Computed values

| formula | symmetry | method | result |
|---|---|---|---|
| RbTlO | C2/m, monoclinic | r²SCAN with spin–orbit coupling | valence-band spin splitting 0.00 meV; linear spin-splitting coefficient for holes 0.00 eV Å; conduction-band spin splitting Δc 0.00 meV; conduction-band spin-splitting coefficient α 0.00 eV Å |
| LaMn₂Rh₃ | P6/mmm, hexagonal | r²SCAN | optical reflectivity R at 450 nm 54 %; optical reflectivity R at 550 nm 56 %; optical reflectivity R at 633 nm 61 %; optical reflectivity R at 650 nm 61 % |
| Y3Ag2Al3 | Cmcm | r²SCAN | DOS(EF) 0.57 per eV per atom |
| LBO (LiB3O5) | Pna21 | r²SCAN | ⟨q_Bader⟩(Li) 0.91 e; ⟨q_Bader⟩(B) 2.44 e; ⟨q_Bader⟩(O) -1.64 e |